HfTa2N (P4/nmm)
functional: r2SCAN meta-GGA
heat of formation: -0.9 eV per atom

film of Nd2O3(0001) on WSe2(0001)
functional: r2SCAN+rVV10
work of separation: 0.364 J/m2
shortest film–substrate distance: 3.14 angstrom
potential step due to the interface dipole: 0.0635 eV

film of Rh(110) on Nb(110), lattice match 2
functional: r2SCAN+rVV10
work of separation: 5.78 J/m2
shortest film–substrate distance: 2.55 angstrom
work function difference (Rh minus Nb): -0.156 eV

film of WSi2(110) on La2O2Te(103), lattice match 4
functional: r2SCAN+rVV10
shortest film–substrate distance: 1.73 angstrom
potential step due to the interface dipole: 1.38 eV

2D heterostructure W0.5Mo0.5S2/SnSe2
functional: r2SCAN+rVV10 with HSE06 band edges
remark: this method failed a lab check: barrier for holes
VBO (SnSe2 relative to W0.5Mo0.5S2): -0.442 eV

film of BaO2(110) on Bi2Se3(0001)
functional: r2SCAN+rVV10
work of separation: 0.361 J/m2
shortest film–substrate distance: 3.31 angstrom
potential step due to the interface dipole: -1.33 eV

film of Ca4As2O(101) on RbHoS2(11-20), lattice match 2
functional: r2SCAN+rVV10
work of separation: 0.845 J/m2
shortest film–substrate distance: 2.71 angstrom
potential step due to the interface dipole: -0.240 eV

CoAl(110) coating on Ta2C(0001)
functional: r2SCAN+rVV10
work of separation: 4.95 J/m2
adhesion energy W_ad (capped at twice the metal's surface energy): 4.95 J/m2
wetting angle θ: 31.8 °
interface distance d_int: 2.21 angstrom

monolayer TiS3/PtTe2
functional: r2SCAN+rVV10
work of separation without relaxation: 0.317 J/m2
vertical distance between the monolayer and the surface: 3.39 angstrom
WF of the contact: 4.38 eV
E_vac(with sheet) − E_vac(without sheet): 0.634 eV

film of InGaO3(0001) on Nd2O3(0001)
functional: r2SCAN+rVV10
work of separation: 1.34 J/m2
shortest film–substrate distance: 1.84 angstrom
potential step due to the interface dipole: -0.683 eV

film of GeS(100) on ε-GaSe(0001)
functional: r2SCAN+rVV10
work of separation: 0.281 J/m2
shortest film–substrate distance: 3.42 angstrom
potential step due to the interface dipole: 0.0748 eV

Cu(111) on HfO2(−111) (baddeleyite structure)
functional: r2SCAN+rVV10
remark: this method failed a lab check: a work of adhesion's change between two substrates
work of separation: 1.03 J/m2
adhesion energy W_ad (capped at twice the metal's surface energy): 1.03 J/m2
wetting angle θ: 116 °

Fm-3m Au(110) on Fm-3m SrF2(110)
functional: r2SCAN+rVV10 with HSE06 band edges
remark: this method failed a lab check: a barrier's change between two metals on one substrate
electron injection barrier: 3.94 eV
hole injection barrier: 5.13 eV

AlGaN2(010) [wurtzite (10-10)] with a hexagonal BN(0001) overlayer
functional: r2SCAN+rVV10 with HSE06 band edges
VBO (BN relative to AlGaN2): 0.346 eV
CBO (BN relative to AlGaN2): 1.47 eV

Au(111) on Sc2Si2O7(111) (thortveitite structure)
functional: r2SCAN+rVV10
interface distance d_int: 2.39 angstrom

Li2Te(111) with a Sr4P2O(101) overlayer
functional: r2SCAN+rVV10 with HSE06 band edges
VBO (Sr4P2O relative to Li2Te): 1.52 eV
CBO (Sr4P2O relative to Li2Te): 0.510 eV

TiN(001) coating on Ta2O5(111)
functional: r2SCAN+rVV10
remark: this method failed a lab check: a work of adhesion's change between two substrates
work of separation: 1.34 J/m2
adhesion energy W_ad (capped at twice the metal's surface energy): 1.34 J/m2
wetting angle θ: 104 °

Y2Ni3Si5 (Ibam)
functional: r2SCAN meta-GGA
volume: 15 Å³ per atom

Zn3Hf on amorphous SiO2
functional: r2SCAN meta-GGA
remark: a learned potential made the glass
effective gate work function φ_m,eff: 3.88 eV
vacuum WF of the gate electrode with the dielectric removed: 4.05 eV
ideal work of separation with unrelaxed surfaces: 0.498 J/m2

film of Tl(0001) on TiCoSb(100)
functional: r2SCAN+rVV10
remark: this method failed a lab check: work of separation
work of separation: 1.64 J/m2

Cr(110) coating on Ti-terminated PbTiO3(100)
functional: r2SCAN+rVV10
interface distance d_int: 1.43 angstrom

amorphous SiO2/HfO2 interface modified by an oxide layer of 50 at.% La and 50 at.% Yb on a cation basis
functional: r2SCAN meta-GGA
remark: a learned potential made the glass
increase in total thickness (Δd): 2.68 angstrom
formation energy per cation from the crystalline oxide: -0.193 eV

P3121 Se(10-10) on R-3m B(10-11)
functional: r2SCAN+rVV10
shortest film–substrate distance: 1.98 angstrom
potential step due to the interface dipole: -0.0349 eV

CdGeIn2N4 (I-42m, No. 121)
functional: r2SCAN meta-GGA
volume: 14 Å³ per atom